Calculated properties

Q: What does r²SCAN+rVV10 give for a neutral gold vacancy defect (Vac$_{Au}$) (next to 6 Ag, 3 Au and 3 Sn) in monoclinic Au$_{3}$Ag$_{4}$Sn$_{2}$ (space group C2/m, #12) (36-atom cell, from the pure elements) (remark: doubtful: it includes the strain energy of another functional's geometry)?
A: The defect formation energy is 0.59 eV.

Task: estimate the HISS result for tetragonal Cs2PdI2Cl4(100) (space group I4/mmm) (t_film = 16.1 Å).
Answer: ionization energy 7.55 eV

Task: estimate the DFT (PBEsol) result for Mn substituting for Hf in HfSiO4 (space group I41/amd) (1 in 6).
Answer: substitution energy 9.36 eV

Task: estimate the DFT (PBEsol) result for Co4Pt3 (space group I4/mmm).
Answer: density of states within about 0.2 eV of the Fermi level 0.933 states/eV per atom, spin polarisation near the Fermi level -50.91 % and largest spin moment on one atom 1.837 μB

Task: estimate the hybrid DFT (HSE06) result for a neutral copper vacancy defect (Vac$_{Cu}$) in monoclinic Pd$_{4}$CuSn (space group C2/m, #12) (36-atom cell).
Answer: density of states within about 0.4 eV of the Fermi level 0.308 states/eV per atom

Q: What does WC give for the (101) surface of Ca4Ga2N (space group I41/amd) (9.3 Å film)?
A: The density of states within about 0.2 eV of the Fermi level is 0.341 states/eV per atom.

Q: What does DFT (PBEsol) give for the (110) facet of orthorhombic TlCuHfS$_{3}$ (space group Cmcm, #63) (7.1 Å film)?
A: The electron affinity is 3.80 eV.

Q: What does r²SCAN+rVV10 give for a two-dimensional crystal of orthorhombic GeSb$_{2}$Te$_{4}$ (space group Pbam, #55) (2 layers)?
A: The electron affinity is 3.96 eV.